Computed values

Q: What does vdW-DF3-opt1 give for ZrGaAl2 (I4/mmm)?
A: The energy of formation is -0.5 eV per atom.

Task: estimate the vdW-DF-cx result for AgCd2InSe4 (I-42m) (remark: doubtful: it includes the strain energy of another functional's geometry).
Answer: energy of formation -0.4 eV per atom